Calculated properties

formula, symmetry, system, theory, remark, result, observed
GeSi2N4, Pm, "neutral Ge vacancy (site 2 of 2), 28-atom cell", LDA, "doubtful: the moment doesn't fit the electron count, so bands are partly filled on this k-mesh", cell spin magnetic moment 3.811 μB; largest atomic spin magnetic moment 0.627 μB, -
Ru2Rh, C2/c, "(001) surface, 10.6 Å film", LDA, -, γ_surf 3.02 J/m², -
Pb6S3SeTe2, C2/m, "(100) surface, 19.8 Å film", r²SCAN, doubtful: it includes the strain energy of another functional's geometry, γ_surf 0.37 J/m², -
Pb2Ge2SeS2Te3, Cm, -, optB88-vdW, doubtful: it includes the strain energy of another functional's geometry, energy relative to the composition-weighted average of Pb2Ge2Se3Te3 and Pb2Ge2S3Te3 in their Cm forms 8.339 meV per atom, -
Ta2Nb3N5, Amm2, "(010) face, 22.2 Å film", GGA-PBE, -, E_vac − EF 4.47 eV, -
SrAgSeF, P4/nmm, "(100) face, 10.5 Å film", HSE06@PBE, -, valence band maximum below the vacuum level 4.46 eV, -
L10 AuAg, P4/mmm, "(101) face, 9.6 Å film", GGA-PBEsol, -, D(E) averaged from about 0.2 eV below to about 0.2 eV above EF 0.305 states/eV per atom, -
H4MgCdO4, C2/m, "free-standing 2D crystal, 1 layer", HSE06@PBE, -, computed smallest direct gap 4.271 eV, -
In2GaNAs2, Imm2, "(100) face, 3.8 Å film", GGA-PBEsol, -, avg. NN distance rNN 2.129 Å; z_max − z_min of the slab's atomic positions 3.000 Å; minimum interatomic distance 1.838 Å, -
nevskite (bismuth monoselenide), -, "neutral Bi vacancy (site 3 of 3), 36-atom cell, Se-rich", revPBE+D3(BJ), -, E_form 1.85 eV, -
Ge2Si, C2/m, "Al substituting for Ge (next to 3 Ge and 1 Si), under +0.5% of biaxial strain in the (001) plane ({311} on the underlying cubic axes), 1 in 24", GGA-PBEsol, -, substitution energy 0.37 eV, -
indium monotelluride, R3m, "free-standing 2D crystal, 1 layer", PBEsol+D3(BJ), -, CBM depth below vacuum 3.95 eV, -
ZrTiS2Se2, P-3m1, "neutral Ti vacancy, 24-atom cell, from the pure elements", PET-MAD-S 1.6 (machine-learned potential), doubtful: it includes the strain energy of another functional's geometry, E_form 8.32 eV, -
ZrSiO4, F-43m, "neutral Si vacancy, 24-atom cell, from the pure elements", GGA-PBE, -, E_form 14.87 eV, -
HfTiN, Cmmm, -, PET-OMat-S (machine-learned potential), -, formation energy from the elements -1.33 eV/atom, -
In4AlAs5, I-4m2, -, PET-OMat-S+D3(BJ) (machine-learned potential), -, compression modulus 57 GPa, -
HfTi3O8, Cmmm, "neutral O vacancy (site 1 of 3), 24-atom cell, from the pure elements", MACE-MPA-0+D3(BJ) (machine-learned potential), -, E_form 4.72 eV, -
Ba2AgSb, Fm-3m, "(110) face, 14.8 Å film", r²SCAN, -, valence band maximum below the vacuum level 3.01 eV, -
zinc-blende GaN, F-43m, -, HSE06@PBE, -, computed E_gap 3.02 eV, "band gap = 3.28 eV (zinc blende, direct)"
In4TeSeS2, Cm, "free-standing 2D crystal, 2 layers", LDA, -, me* 0.16 m_e, -
HfVO4, Cmmm, "(100) face, 6.5 Å film", GGA-PBEsol, -, γ_surf 0.55 J/m², -
zinc(II) oxide, F-43m, "(110) face, 9.7 Å film", LDA, -, valence band maximum below the vacuum level 6.28 eV, ZnO (P63mc): ionisation energy = 7.82 eV (photothreshold)
Al5P2As3, R3m, "(11-20) face, 8.0 Å film", r²SCAN+rVV10, -, γ_surf 1.02 J/m², -
W3MoS8, Cm, -, PBE+D3(BJ), -, mean interlayer spacing ⟨d⟩ 6.022 Å, -